{"formula": "Zn3Ga", "sg": "I4/mmm", "xc": "HSE", "average DOS within approximately ±0.2 eV of the Fermi level [states/eV per atom]": 0.251, "Fermi-surface average of vF [10⁵ m/s]": 16.26}
{"formula": "In₂AlGaS₄", "sg": "#121", "xc": "r²SCAN+SOC", "average DOS within approximately ±0.2 eV of the Fermi level [states/eV per atom]": 0.038}
{"formula": "SrYRu₂Si₂", "sg": "#99", "case": "lattice parameters set to LaYRu₂Si₂ values", "xc": "HSE", "average DOS within approximately ±0.2 eV of the Fermi level [states/eV per atom]": 0.543}
{"formula": "TiReS3Se", "sg": "P3m1", "xc": "rVV10", "average DOS within approximately ±0.2 eV of the Fermi level [states/eV per atom]": 0.719, "degree of spin polarisation around EF [%]": 38.15, "isotropic shear modulus μ (Hill approximation) [GPa]": 18.76, "Young's modulus (Voigt–Reuss–Hill average) [GPa]": 49.98, "c11 [GPa]": 113.1, "c12 [GPa]": 73.62}
{"formula": "TiTaNb2", "sg": "F-43m", "case": "on the lattice of TiTaW2", "xc": "HSE", "average DOS within approximately ±0.2 eV of the Fermi level [states/eV per atom]": 1.313, "Fermi-surface average of vF [10⁵ m/s]": 5.307}
{"formula": "HfW₂NbSi₄", "sg": "#25", "xc": "SCAN", "average DOS within approximately ±0.2 eV of the Fermi level [states/eV per atom]": 0.478}
{"formula": "In₂PtAg", "sg": "#123", "xc": "r²SCAN", "average DOS within approximately ±0.2 eV of the Fermi level [states/eV per atom]": 0.276, "ħω_p (directional average) [eV]": 7.244, "basal-plane Drude plasma energy ħω_p [eV]": 7.173, "c-axis unscreened plasma energy [eV]": 7.383, "directionally averaged resistivity–mean free path product [10⁻¹⁶ Ω m²]": 11.58, "in-plane ρλ product [10⁻¹⁶ Ω m²]": 11.65}
{"formula": "Ti2PdAu3", "sg": "P4mm", "xc": "HSE", "average DOS within approximately ±0.2 eV of the Fermi level [states/eV per atom]": 0.275, "isotropic shear modulus μ (Hill approximation) [GPa]": 68.28, "Young's modulus (Voigt–Reuss–Hill average) [GPa]": 181.6, "c11 [GPa]": 221.2, "c12 [GPa]": 171.4, "c13 [GPa]": 127.6}
{"formula": "LaOsSi₃", "sg": "#107", "xc": "r²SCAN", "average DOS within approximately ±0.2 eV of the Fermi level [states/eV per atom]": 0.352}
{"formula": "Ti₂SnN", "sg": "#166", "case": "lattice parameters set to Ti₂GeN values", "xc": "LAK", "average DOS within approximately ±0.2 eV of the Fermi level [states/eV per atom]": 0.758, "Fermi-surface average of vF [10⁵ m/s]": 3.802}
{"formula": "MgPd2Sn", "sg": "Fm-3m", "xc": "GGA-PBEsol", "average DOS within approximately ±0.2 eV of the Fermi level [states/eV per atom]": 0.352, "Fermi-surface average of vF [10⁵ m/s]": 9.686}
{"formula": "SrZn₂Ge₂", "sg": "#164", "xc": "r²SCAN", "average DOS within approximately ±0.2 eV of the Fermi level [states/eV per atom]": 0.477, "ħω_p (directional average) [eV]": 4.630, "basal-plane Drude plasma energy ħω_p [eV]": 5.181, "c-axis unscreened plasma energy [eV]": 3.260, "directionally averaged resistivity–mean free path product [10⁻¹⁶ Ω m²]": 15.13, "in-plane ρλ product [10⁻¹⁶ Ω m²]": 12.06}
{"formula": "ZrNiCuAl", "sg": "#187", "xc": "HSEsol", "average DOS within approximately ±0.2 eV of the Fermi level [states/eV per atom]": 0.492}
{"formula": "YAgZnAl₂", "sg": "#107", "xc": "r²SCAN", "average DOS within approximately ±0.2 eV of the Fermi level [states/eV per atom]": 0.368}
{"formula": "Ti₄NbCo₅", "sg": "#123", "xc": "r²SCAN", "average DOS within approximately ±0.2 eV of the Fermi level [states/eV per atom]": 0.713, "degree of spin polarisation around EF [%]": 37.85, "largest on-site spin moment [μ_B]": 1.274}
{"formula": "Zr₅Mo", "sg": "#12", "case": "+1.2% isotropic strain within the (001) plane", "xc": "GGA-PBEsol", "average DOS within approximately ±0.2 eV of the Fermi level [states/eV per atom]": 1.327, "strain energy Es [meV per atom]": 3.112, "mean biaxial stress (tension positive) [GPa]": 1.946}
{"formula": "MgY₄Ga₃", "sg": "#123", "xc": "GGA-PBEsol", "average DOS within approximately ±0.2 eV of the Fermi level [states/eV per atom]": 0.598, "isotropic shear modulus μ (Hill approximation) [GPa]": 35.50, "Young's modulus (Voigt–Reuss–Hill average) [GPa]": 89.91, "c11 [GPa]": 128.0, "c12 [GPa]": 11.70, "c13 [GPa]": 53.38}
{"formula": "PdMgSn", "sg": "#216", "xc": "GGA-PBEsol", "average DOS within approximately ±0.2 eV of the Fermi level [states/eV per atom]": 0.428, "Fermi-surface average of vF [10⁵ m/s]": 9.917, "isotropic shear modulus μ (Hill approximation) [GPa]": 29.66, "Young's modulus (Voigt–Reuss–Hill average) [GPa]": 79.83, "c11 [GPa]": 125.4, "c12 [GPa]": 66.80}
{"formula": "IrNiCu", "sg": "#107", "case": "lattice parameters set to CoNiCu values", "xc": "GGA-PBEsol", "average DOS within approximately ±0.2 eV of the Fermi level [states/eV per atom]": 1.086, "Fermi-surface average of vF [10⁵ m/s]": 3.033}
{"formula": "beta-Sn", "sg": "I41/amd", "case": "+2.4% biaxial strain in the (100) plane", "xc": "HSE", "average DOS within approximately ±0.2 eV of the Fermi level [states/eV per atom]": 0.419, "Fermi-surface average of vF [10⁵ m/s]": 14.06}
{"formula": "Ni3InN", "sg": "Pm-3m", "xc": "PBEsol+SOC", "average DOS within approximately ±0.2 eV of the Fermi level [states/eV per atom]": 0.394}
{"formula": "FeSi-type PdAl", "case": "(001) biaxial strain, ε∥ = +2%, ε⊥ = 0", "xc": "MS1", "average DOS within approximately ±0.2 eV of the Fermi level [states/eV per atom]": 0.265, "strain energy Es [meV per atom]": 12.92, "mean biaxial stress (tension positive) [GPa]": 6.904}
{"formula": "BePb₃S₃Se", "sg": "#160", "xc": "HSE", "average DOS within approximately ±0.2 eV of the Fermi level [states/eV per atom]": 0.032}
{"formula": "MgNiCuZn", "sg": "F-43m", "case": "at 10 GPa", "xc": "HSE", "average DOS within approximately ±0.2 eV of the Fermi level [states/eV per atom]": 0.299, "Fermi-surface average of vF [10⁵ m/s]": 10.78}
{"formula": "La₄CuIn₃", "sg": "#25", "xc": "vdW-DF2", "average DOS within approximately ±0.2 eV of the Fermi level [states/eV per atom]": 1.319}
{"formula": "CsVTe3", "sg": "C2221", "xc": "HSE", "average DOS within approximately ±0.2 eV of the Fermi level [states/eV per atom]": 0.178}
{"formula": "VWCN", "sg": "#6", "case": "lattice parameters set to TaWCN values", "xc": "GGA-PBEsol", "average DOS within approximately ±0.2 eV of the Fermi level [states/eV per atom]": 0.141}
{"formula": "AuAs", "sg": "#63", "case": "lattice parameters set to AuSb values", "xc": "r²SCAN", "average DOS within approximately ±0.2 eV of the Fermi level [states/eV per atom]": 0.445, "Fermi-surface average of vF [10⁵ m/s]": 5.850, "ħω_p (directional average) [eV]": 4.580, "directionally averaged resistivity–mean free path product [10⁻¹⁶ Ω m²]": 18.43}
{"formula": "V₅Ru", "sg": "#65", "xc": "TPSS", "average DOS within approximately ±0.2 eV of the Fermi level [states/eV per atom]": 0.982}
{"formula": "Ba₂CuZn", "sg": "#160", "case": "external pressure of 3 GPa", "xc": "HSE", "average DOS within approximately ±0.2 eV of the Fermi level [states/eV per atom]": 0.743, "Fermi-surface average of vF [10⁵ m/s]": 4.310}
{"formula": "NbRh7", "sg": "Fm-3m", "xc": "BLYP", "average DOS within approximately ±0.2 eV of the Fermi level [states/eV per atom]": 1.186}
{"formula": "Ga₂Al₂BSb₅", "sg": "#160", "xc": "GGA-PBEsol", "average DOS within approximately ±0.2 eV of the Fermi level [states/eV per atom]": 0.035}